| crystal | space group | functional | remark | result |
|---|---|---|---|---|
| Eu2H5 | I41/amd | r²SCAN | - | volume 11.6 Å³ per atom |
| Sc5Pt2Au | Pbam | r²SCAN | - | mean Bader basin volume (Sc) 11.8 Å³; mean Bader basin volume (Pt) 33.8 Å³; mean Bader basin volume (Au) 34.7 Å³ |
| KSmHP3O10 | P-1 | r²SCAN | - | electron effective mass 0.55 electron masses |
| Sr3Rh4Sb4 | I-43m | r²SCAN | - | field gradient Vzz (Sb) -15.1 ×10²¹ V/m²; field gradient's asymmetry (Sb) 0.00; quadrupole coupling size (Sb) 198 MHz; highest NQR line (Sb) 59.4 MHz |
| Au6ZnAl | P-6m2 | r²SCAN | elastically unstable | density 15.9 g/cm³ |
| C14H28MnN2O12S2 | P-1 | r2SCAN+rVV10 | - | quadrupole coupling size (Mn) 30.5 MHz; highest NQR line (Mn) 9.04 MHz; field gradient Vzz (S) 1.51 ×10²¹ V/m²; field gradient's asymmetry (S) 1; quadrupole coupling size (S) 2.53 MHz; highest NQR line (S) 1.46 MHz |
| Rb2Ag2ZrSe2S2 | C2 | r2SCAN+rVV10 | - | volume 28.2 Å³ per atom |
| NbRh5Ge | P4/mmm | r²SCAN | - | absorption of a small sphere in water (400 to 700 nm) 7.4 μm²/μm³; absorption of a small sphere in water (700 to 1350 nm) 4.6 μm²/μm³ |
| BiCdSe2Br | Pnma | r2SCAN+rVV10 | - | electron density of states mass 0.66 m_e; effective density of conduction states at 300 K 1.3e+19 per cm³; distance to the next conduction band 0.00 eV; hole mass 1.8 m_e; hole density of states mass 2.7 m_e; effective density of valence states at 300 K 1.1e+20 per cm³ |
| Fr2LiAlBi2 | Ibam | r2SCAN+rVV10 | - | mean Bader charge (Fr) 0.66 e; mean Bader charge (Li) 0.87 e; mean Bader charge (Al) 1.33 e; mean Bader charge (Bi) -1.76 e |
| ZrRhAs | Pnma | r²SCAN | - | mean Bader basin volume (Zr) 13.7 Å³; mean Bader basin volume (Rh) 17.6 Å³; mean Bader basin volume (As) 18.2 Å³ |
| TaFeIrGa | F-43m | r²SCAN | - | colour CIELAB (L*) 74; colour CIELAB (a*) -1; colour CIELAB (b*) 1; colour CIELAB (C*) 1 |
| TlNi(SO4)2 | C2/m | r2SCAN+U | - | plasma frequency 0.31 eV; rms Fermi velocity 0.98 ×10⁵ m/s; resistivity times mean free path 614 ×10⁻¹⁶ Ω m²; lowest plasma frequency 0.18 eV; highest plasma frequency 0.44 eV; resistivity times mean free path along best axis 335 ×10⁻¹⁶ Ω m² |
| Ba2GaSiP | P2_1/m | r2SCAN+rVV10 | - | band centre from the valence band top (filled shells, Si 3p) -1.48 eV; electrons per atom (filled shells, P 3p) 4.6; band centre from the valence band top (filled shells, P 3p) -1.84 eV |
| Y5BiSb4 | Immm | r2SCAN+rVV10 | - | nearest neighbours (Y–Sb) 3.08 Å; nearest neighbours (Y–Bi) 3.10 Å |
| Hf4AuC2Sb | P-6m2 | r²SCAN | - | plasma frequency 3.82 eV; rms Fermi velocity 4.02 ×10⁵ m/s; resistivity times mean free path 15.3 ×10⁻¹⁶ Ω m²; lowest plasma frequency 3.30 eV; highest plasma frequency 4.06 eV; resistivity times mean free path along best axis 14.5 ×10⁻¹⁶ Ω m² |